| Formula | Space group | System | Theory | Remark | Result |
|---|---|---|---|---|---|
| bilayer of WSiGeN4 (N-Si-N-W-N-Ge-N from the bottom) on MoSi2N4 in AbBcBbA BcCaCcB stacking | - | sites lettered from the bottom, anions in capitals, strained to a common lattice | r2SCAN+rVV10 | not checked against measurements | vertical distance between the nearest atomic planes of adjacent layers 2.987 angstrom; potential step ΔV (upper minus lower vacuum) -411.4 mV; interlayer shear phonon frequency with the layers treated as rigid 17.2 1/cm; wavenumber of the rigid-layer breathing mode 30.8 1/cm; electron transfer from the bottom layer to the top layer -3.00 ×10¹² cm⁻² |
| amorphous InGaZnO_x (In/Ga/Zn molar ratio 1/2/1) | - | O atom (bonded to 3 Ga; 3.76 Å from the defect) at interstitial H (charge -1; as a hydroxyl; nearest metals In at 2.7 Å, In at 2.9 Å, Ga at 3.1 Å, Ga at 3.2 Å and In at 3.2 Å) | r2SCAN | such values missed their lab check; a learned potential made the glass; metals trap two of the electrons, and in HSE06 such forms are almost never as stable as charge +1; includes a lasting rearrangement of the glass | ¹⁷O quadrupolar coupling constant C_Q 4.91 MHz; electric field gradient asymmetry parameter 0.65 |
| SiH3(NMe2) adsorbed on hydroxylated tetragonal SrTiO3(001), SrO-ended, with 3.3 OH that bridge two Sr and 3.3 lattice OH per nm² | - | coverage 0.83 per nm², intact | r2SCAN+rVV10 | the real surface's reconstruction is left out; the surface is metastable, as it has a lower form; a bond of the surface opens | largest-magnitude change in C-N bond length on adsorption (signed) 0.011 angstrom |
| wurtzite AlN | P63mc | Sc on Al's site next to Y on Al's site, charge -1, spin 1/2, about C1 symmetry, nucleus: Al with 4 N at 1.85 to 1.90 Å, 5.4 Å from the atom with the most spin | r2SCAN on HSE06 geometries | - | ²⁷Al nuclear quadrupole coupling constant (NQCC) -2.65 MHz; spin-up minus spin-down electron count in the atom's Voronoi cell 0.004 electrons |
| clean Si(001)-2×1, strained by +3.0% in its plane | - | reaction Te (adatom) + Si (top layer) → Te (top layer) + Si (adatom) (incorporation of an adatom), 2.51 nm² cell | r2SCAN+rVV10 | - | d<sub>avg</sub>(Te–host) for the Te adatom's bonds 2.53 angstrom |
| hydroxylated hexagonal-phase La<sub>2</sub>O<sub>3</sub> (0001) (OH coverage = 10.0 nm⁻²) | - | reaction O-H* + InMe3 → O-InMe2* + CH4 (first ligand exchange), 1.20 nm² cell | r2SCAN+rVV10 | not checked against measurements; other bonds change too | energy of reaction between isolated reactants and isolated products -1.97 eV; energy of the adsorbed products relative to the separated reactants, before desorption -2.19 eV; ΔE<sub>des</sub> of the gaseous product 0.22 eV |
| an N vacancy with added F near the interface of Al2O3 on Al0.25Ga0.75N(0001) | - | 1.5 Å into the Al0.25Ga0.75N from interface 1, the Ga face, (0001), of Al0.25Ga0.75N against Al2O3 | r2SCAN | one site in one model; the defect moves or rebonds away from this site; not checked against measurements | ΔE<sub>rxn</sub> for passivation at E<sub>F</sub> = (E<sub>C</sub> + E<sub>V</sub>)/2 of Al<sub>0.25</sub>Ga<sub>0.75</sub>N (molecular F<sub>2</sub> reservoir, negative = exothermic) -3.48 eV; passivation energy ΔE<sub>pass</sub> with HF as precursor and 1/2 H<sub>2</sub> as by-product (negative = exothermic), E<sub>F</sub> at midgap of Al<sub>0.25</sub>Ga<sub>0.75</sub>N -0.66 eV |
| gas-phase ligand-exchange reaction Ti(CH<sub>3</sub>)Cl<sub>3</sub> + SiH<sub>2</sub>I<sub>2</sub> → TiCl<sub>3</sub>I + SiH<sub>2</sub>ICH<sub>3</sub> | - | - | ωB97M-V//ωB97X-D3(BJ) | not checked against measurements | molar reaction enthalpy Δ<sub>r</sub>H at T = 298 K -64.8 kJ mol⁻¹; ΔG<sub>r</sub> at 1 bar and 100 °C -64.2 kJ mol⁻¹; ΔG<sub>r</sub> at 1 bar and 200 °C -63.7 kJ mol⁻¹; ΔG<sub>r</sub> at 1 bar and 300 °C -63.2 kJ mol⁻¹; ΔG<sub>r</sub> at 1 bar and 400 °C -62.5 kJ mol⁻¹ |